Calculated properties

Compound & Symmetry & Case & Theory & EA [eV] \\
\hline
Ba$_{3}$AlO$_{4}$F & Pnma & (010) surface, top layer Ba, then O, from the bulk band edges & HSE06 hybrid DFT & -1.7 \\
CaZn2As2 & P-3m1 & (0001) surface, ending in Zn over As, from the bulk band edges & r2SCAN meta-GGA & 3.6 \\